formula; symmetry; system; theory; mean density of states in a window of roughly ±0.2 eV centred on EF [states/eV per atom]; spin polarization near EF [%]; highest spin moment of any atom [μB]
alpha-Sr₂CrO₄(001) slab; I4/mmm; t_film = 19.1 Å; DFT-PBEsol; 0.411; 95.60; 1.767